Computed values

Zn4Pt4La3 [No. 71] by r2SCAN meta-GGA → reflectance (450 nm) 44 %, reflectance (550 nm) 52 %, reflectance (633 nm) 56 %, reflectance (650 nm) 56 %
Ga3Au2Ag3 [No. 63] by r2SCAN meta-GGA → reflectance (450 nm) 68 %, reflectance (550 nm) 73 %, reflectance (633 nm) 76 %, reflectance (650 nm) 75 %